At the r2SCAN ΔSCF on r2SCAN+rVV10 geometries level, a surface Ru atom (bonded to 9 Ru, and to N of the adsorbate; 1.1 Å below the adsorbate-free surface's top heavy atom) beside intact adsorbed HNEt2 on (2×2)-O/Ru(0001) (0.25 ML, hcp hollow) (at a coverage of 0.99/nm²) (remark: its lab check passed, but had no case like this) shows a Ru 3d5/2 binding energy (referenced to the Fermi level, calibrated to one measured line) of 279.65 eV, a Ru 3d5/2 core-level shift with respect to the substrate line of -0.34 eV, an initial-state contribution to the Ru 3d5/2 core-level shift relative to the substrate peak of -0.30 eV and a final-state relaxation term in BE(Ru 3d5/2) − BE(substrate Ru 3d5/2) of -0.04 eV.
At the HSE06 ΔSCF on r2SCAN+rVV10 geometries level, a Ru atom (in a molecule with no bond to the surface; bonded to 10 C) of intact adsorbed RuCp2 on hydroxylated α-Al$_{2}$O$_{3}$(0001) (15.3 bridging OH/nm²) (at a coverage of 0.73/nm²) (remark: its lab check passed, but had no case like this; its calibration, in a metal, may not carry over; less sure for a transition metal in a compound) shows a Ru 3d5/2 core-level binding energy (CLBE, from the surface's pre-adsorption vacuum level, aligned to one measured peak) of 284.92 eV.